## AlB2-type tantalum diboride in P6/mmm, O$_{B}$, substitution level 1/16
HSE06 hybrid DFT results
remark: doubtful
substitution energy: 1.07 eV

## Ti$_{5}$Rh$_{4}$Pt in P4/mmm, (101) surface plane, film 11.4 angstroms in thickness
DFT (PBEsol) results
density of states within about 0.2 eV of the Fermi level: 1.064 states/eV per atom

## V$_{3}$B$_{4}$ in Immm, (010) surface plane, film 6.0 angstroms in thickness
DFT-LDA results
work function: 4.87 eV

## Ta3WSe8, neutral Se vacancy (site 3 of 4) in a sheet, 36-atom cell, from the pure elements
MS-PBEl results
remark: doubtful: it includes the strain energy of another functional's geometry
formation energy: 2.78 eV

## WCoGe$_{2}$Si$_{2}$ in P4/mmm, W$_{Ge}^{0}$, 24-atom cell, μ$_{i}$ = μ$_{i}$(pure element)
r2SCAN+SOC results
remark: doubtful: it includes the strain energy of another functional's geometry
formation energy: 1.18 eV

## lacunar spinel V$_{4}$GaSe$_{8}$ in F$\bar{4}$3m, (001) surface plane, film 5.0 angstroms in thickness
HISS results
remark: doubtful
largest spin moment on one atom: 1.970 μB

## SrCaCu$_{4}$O$_{4}$ in I$\bar{4}$m2
DFT (PBEsol) results
volume: 13.7 Å³ per atom

## Hf3Zr3ZnBi2 in P31m, neutral Hf-on-Bi antisite, 27-atom cell, from the pure elements
optB88-vdW results
remark: doubtful: it includes the strain energy of another functional's geometry
formation energy: 2.24 eV